Simulation summary

Compound & System & Method & Result \\
\hline
gaseous Zr(MeCp)2Me & name: methylbis(methylcyclopentadienyl)zirconium & ωB97X-D3(BJ) & Hirshfeld atomic charge of Zr 0.38 e; Hirshfeld charge on each methylcyclopentadienyl ligand -0.06 e; methyl ligand Hirshfeld charge q(Me) -0.27 e; Hirshfeld spin on Zr 0.75; Hirshfeld spin population on each methylcyclopentadienyl ligand 0.12; Hirshfeld spin population of the methyl group 0.02 \\
gaseous ZrCl2(OtBu)⁻ & singlet, anion of: (tert-butoxo)dichlorozirconium & ωB97X-D3(BJ) & Hirshfeld atomic charge of Zr 0.03 e; per-atom Cl Hirshfeld charge -0.36 e; OtBu Hirshfeld charge -0.32 e \\